Calculated properties

With r²SCAN+rVV10, we obtain for MnNiAs (Pnma) a V/N of 13.7 A^3/atom.
Calculations on Ta<sub>3</sub>GeC (Pnma) (no spin) with PBE yield a ΔH<sub>f</sub> of -0.43 eV/atom.